Task: estimate the r2SCAN with a full core hole result for an O atom (neighbours Ga at 1.81 Å (which has 4 O), Ga at 1.89 Å (4 O), In at 2.15 Å (6 O)) in InGaZnO4 quenched into the amorphous state at 3 K ps⁻¹ (no defects, quench #5, broadening = 1 eV, energy calibrated to expt. ZnO peak) (remark: not checked against measurements; a learned potential made the glass).
Answer: oxygen K-edge photoabsorption cross section at peak 1 of 2 1.08 Mb and O K-edge XANES peak height (absolute cross section, 2nd of 2 peaks) 1.00 Mb

Task: estimate the r2SCAN with a full core hole result for an O atom (neighbours Ga at 1.85 Å (which has 4 O), Ga at 1.88 Å (4 O), Ga at 1.89 Å (5 O); 3.83 Å from the defect) at an O vacancy (charge +2; the missing O was bonded to 1 In and 2 Ga; nearest metals Ga at 2.1 Å, In at 2.1 Å, Ga at 2.6 Å, Ga at 3.0 Å and In at 3.5 Å) in amorphous indium gallium zinc oxide with an atomic ratio of In:Ga:Zn = 1:4:1 (broadening = 1 eV, energy calibrated to expt. ZnO peak) (remark: not checked against measurements; a learned potential made the glass).
Answer: oxygen K-edge photoabsorption cross section at peak 1 of 3 1.24 Mb, O K-edge XANES peak height (absolute cross section, 2nd of 3 peaks) 0.97 Mb and O K-edge XANES peak cross-section (peak 3 of 3) 0.56 Mb

Task: estimate the r2SCAN with a full core hole result for an O atom (neighbours Zn at 2.04 Å (which has 4 O), In at 2.14 Å (6 O), In at 2.15 Å (5 O), In at 2.17 Å (5 O)) in amorphous indium-zinc oxide (2:1 In:Zn) (no defects, quench #5, broadening = 1 eV, energy calibrated to expt. ZnO peak) (remark: not checked against measurements; a learned potential made the glass).
Answer: oxygen K-edge photoabsorption cross section at peak 1 of 3 0.89 Mb, O K-edge XANES peak height (absolute cross section, 2nd of 3 peaks) 0.77 Mb and O K-edge XANES peak cross-section (peak 3 of 3) 0.79 Mb

Q: What does LAK with a full core hole on r2SCAN geometries give for an O atom (neighbours Ga at 1.82 Å (which has 4 O), Zn at 1.89 Å (3 O), Ga at 1.89 Å (4 O); 2.89 Å from the defect) at an O vacancy (charge +2; the missing O was bonded to 2 Ga and 2 Zn; nearest metals Ga at 1.9 Å, Zn at 2.2 Å, Zn at 2.3 Å, Ga at 3.3 Å and Zn at 3.6 Å) in amorphous gallium-zinc oxide (1:1 Ga:Zn) (broadening = 1 eV, energy calibrated to expt. ZnO peak) (remark: not checked against measurements; a learned potential made the glass; includes a lasting rearrangement of the glass)?
A: The oxygen K-edge photoabsorption cross section at peak 1 of 3 is 0.73 Mb, the O K-edge XANES peak height (absolute cross section, 2nd of 3 peaks) is 0.97 Mb and the O K-edge XANES peak cross-section (peak 3 of 3) is 1.02 Mb.

Q: What does LAK with a full core hole on r2SCAN geometries give for an O atom (neighbours Zn at 2.00 Å (which has 4 O), Zn at 2.00 Å (3 O), Zn at 2.14 Å (4 O), In at 2.22 Å (6 O); 3.25 Å from the defect) at an O vacancy (charge 0; the missing O was bonded to 4 Zn; nearest metals Zn at 1.6 Å, Zn at 1.8 Å, Zn at 1.8 Å, Zn at 2.2 Å and Zn at 2.7 Å) in amorphous indium-zinc oxide (1:5 In:Zn) (broadening = 1 eV, energy calibrated to expt. ZnO peak) (remark: not checked against measurements; a learned potential made the glass; it may ionize in a larger cell)?
A: The oxygen K-edge photoabsorption cross section at peak 1 of 3 is 0.88 Mb, the O K-edge XANES peak height (absolute cross section, 2nd of 3 peaks) is 0.81 Mb and the O K-edge XANES peak cross-section (peak 3 of 3) is 0.53 Mb.

Task: estimate the r2SCAN with half a core hole result for an O atom (neighbours Ga at 1.84 Å (which has 4 O), Ga at 1.88 Å (4 O), Zn at 1.95 Å (4 O)) in amorphous gallium-zinc oxide (1:2 Ga:Zn) (no defects, quench #4, broadening = 1 eV, energy calibrated to expt. ZnO peak) (remark: not checked against measurements; a learned potential made the glass).
Answer: absorption cross-section at the only O K-edge peak 1.41 Mb

Task: estimate the r2SCAN with half a core hole result for an O atom (neighbours Ga at 1.86 Å (which has 4 O), Zn at 1.99 Å (4 O), Zn at 2.00 Å (4 O), Zn at 2.09 Å (4 O)) in amorphous Ga-Zn oxide (Ga:Zn = 2:1) (defect-free, quenched sample 1, 1 eV broadening, energy scale calibrated to ZnO's measured peak) (remark: not checked against measurements; a learned potential made the glass).
Answer: oxygen K-edge photoabsorption cross section at peak 1 of 3 1.25 Mb, O K-edge XANES peak height (absolute cross section, 2nd of 3 peaks) 1.24 Mb and O K-edge XANES peak cross-section (peak 3 of 3) 0.46 Mb

Q: What does r2SCAN with half a core hole give for an O atom (neighbours In at 2.11 Å (which has 5 O), In at 2.12 Å (6 O), In at 2.13 Å (4 O); 2.41 Å from the defect) at an O vacancy (charge +2; the missing O was bonded to 4 In; nearest metals In at 2.4 Å, In at 2.4 Å, In at 2.6 Å, In at 2.7 Å and In at 3.6 Å) in amorphous In-Zn oxide (In:Zn = 5:1) (1 eV broadening, energy scale calibrated to ZnO's measured peak) (remark: not checked against measurements; a learned potential made the glass)?
A: The oxygen K-edge photoabsorption cross section at peak 1 of 4 is 0.84 Mb, the O K-edge XANES peak height (absolute cross section, 2nd of 4 peaks) is 0.95 Mb, the O K-edge XANES peak cross-section (peak 3 of 4) is 0.58 Mb and the cross section at the 4th of 4 maxima in the O K-edge XANES is 0.44 Mb.

Task: estimate the LAK with a full core hole on r2SCAN geometries result for an O atom (neighbours In at 2.12 Å (which has 5 O), Zn at 2.15 Å (4 O), In at 2.17 Å (6 O), In at 2.29 Å (6 O)) in amorphous indium gallium zinc oxide with an atomic ratio of In:Ga:Zn = 3:1:2 (no defects, quench #6, broadening = 1 eV, energy calibrated to expt. ZnO peak) (remark: not checked against measurements; a learned potential made the glass).
Answer: oxygen K-edge photoabsorption cross section at peak 1 of 2 1.07 Mb and O K-edge XANES peak height (absolute cross section, 2nd of 2 peaks) 0.66 Mb

Q: What does LAK with a full core hole on r2SCAN geometries give for an O atom (neighbours Zn at 2.01 Å (which has 4 O), Zn at 2.01 Å (5 O), In at 2.09 Å (5 O), Zn at 2.10 Å (4 O)) in amorphous indium-zinc oxide (1:3 In:Zn) (no defects, quench #6, broadening = 1 eV, energy calibrated to expt. ZnO peak) (remark: not checked against measurements; a learned potential made the glass)?
A: The oxygen K-edge photoabsorption cross section at peak 1 of 5 is 1.05 Mb, the O K-edge XANES peak height (absolute cross section, 2nd of 5 peaks) is 0.67 Mb, the O K-edge XANES peak cross-section (peak 3 of 5) is 0.48 Mb, the cross section at the 4th of 5 maxima in the O K-edge XANES is 0.45 Mb and the cross section at the 5th of 5 maxima in the O K-edge XANES is 0.46 Mb.

Task: estimate the r2SCAN with half a core hole result for an O atom (neighbours Ga at 1.92 Å (which has 4 O), Zn at 1.94 Å (4 O), Ga at 1.98 Å (5 O), In at 2.63 Å (5 O); 3.35 Å from the defect) at an O vacancy (charge 0; the missing O was bonded to 2 In and 1 Ga; nearest metals Ga at 1.4 Å, In at 1.8 Å, In at 2.3 Å, Zn at 2.7 Å and Zn at 3.4 Å) in amorphous indium gallium zinc oxide with an atomic ratio of In:Ga:Zn = 4:2:3 (broadening = 1 eV, energy calibrated to expt. ZnO peak) (remark: not checked against measurements; a learned potential made the glass).
Answer: oxygen K-edge photoabsorption cross section at peak 1 of 2 1.17 Mb and O K-edge XANES peak height (absolute cross section, 2nd of 2 peaks) 1.01 Mb

Q: What does r2SCAN with half a core hole give for an O atom (of a hydroxyl; neighbours Zn at 1.94 Å (which has 4 O), Zn at 1.99 Å (5 O), Zn at 2.07 Å (5 O); H at 0.991 Å; 0.99 Å from the defect) at interstitial H (charge +1; as a hydroxyl; nearest metals Zn at 2.3 Å, Zn at 2.4 Å, Zn at 2.5 Å, Ga at 2.8 Å and Zn at 2.8 Å) in amorphous indium gallium zinc oxide with an atomic ratio of In:Ga:Zn = 1:3:6 (broadening = 1 eV, energy calibrated to expt. ZnO peak) (remark: not checked against measurements; a learned potential made the glass)?
A: The oxygen K-edge photoabsorption cross section at peak 1 of 4 is 1.13 Mb, the O K-edge XANES peak height (absolute cross section, 2nd of 4 peaks) is 1.26 Mb, the O K-edge XANES peak cross-section (peak 3 of 4) is 1.00 Mb and the cross section at the 4th of 4 maxima in the O K-edge XANES is 0.53 Mb.